DFT results

The (11-20) surface of Sc2AuGa3 (P3m1) (8.6 Å film) was studied in r2SCAN meta-GGA, where its surface energy equals 1.5 J/m2.
Within HSE06 hybrid DFT, the (100) surface of SrNbIr (P4/nmm) (6.8 Å film) (remark: doubtful: it includes the strain energy of another functional's geometry) is found to have a surface energy of 1.4 J/m2.
The (11-20) surface plane of GaTi4GeN2 (P-6m2, no. 187) (6.0 Å thick) was studied in DFT-LDA (remark: doubtful: it includes the strain energy of another functional's geometry), where its surface energy equals 2.4 J/m2.
Within optB88-vdW, the (10-10) surface plane of Al3ZnNb2 (P63/mmc, no. 194) (8.9 Å thick) (remark: doubtful: it includes the strain energy of another functional's geometry) is found to have a surface energy of 1.9 J/m2.
Within r2SCAN meta-GGA, the (11-20) surface plane of Al3Cu3Ag (R3m, no. 160) (4.1 Å thick) (remark: doubtful: the cells may differ in a second way, such as a distortion that only some of them made, so their differences needn't come from the stated change) is found to have a surface energy of 1.2 J/m2.
Within DFT (PBEsol), the (11-20) surface plane of CoLa2Ba (P-3m1, no. 164) (6.1 Å thick) (remark: doubtful: this method may have relaxed the cell to another structure than the given one) is found to have a surface energy of 0.8 J/m2.
The (010) surface plane of BiSc5 (Cmmm, no. 65) (13.9 Å thick) was studied in MACE-MPA-0 (machine-learned potential), where its surface energy equals 1.4 J/m2.
The (110) surface of Au4Ag3Al (P4/mmm) (8.4 Å film) was studied in DFT (PBEsol), where its surface energy equals 1.1 J/m2.